Simulation summary

crystal & space group & case & functional & remark & result \\
\hline
Ag$_{3}$Cu$_{2}$NiSn$_{2}$ & R3m & under an applied pressure of 16 GPa & r²SCAN & - & volume 14.6 Å³/atom \\
Nb$_{2}$GaC & R$\bar{3}$m & - & r2SCAN-L & - & density of states within about 0.2 eV of the Fermi level 0.462 states/eV per atom; mean Fermi velocity 4.687 10⁵ m/s \\
Mn$_{4}$Fe$_{3}$Ni & P$\bar{4}$m2 & - & HSE06 & doubtful & energy of formation 0.13 eV/atom \\
CaRh$_{3}$Ge$_{2}$ & P6/mmm & [0001] axis strained uniaxially by -3% & PBEsol & - & uniaxial stress, positive in tension -7.315 GPa \\
CoVO4 & Cmmm & - & PBEsol & - & energy of formation -1.82 eV/atom \\
Mo3WTe8 & Imm2 & -0.8% uniaxial strain along [100] & rev-vdW-DF2 & - & volume 25.3 Å³/atom \\
MoRu3 & Pmm2 & - & MACE-MPA-0 (machine-learned potential) & - & energy of formation -0.02 eV/atom \\
In$_{6}$AlAs$_{6}$P & R3m & biaxially strained by -3% in the (0001) plane & PET-MAD-S 1.6 (machine-learned potential) & - & volume 26.0 Å³/atom \\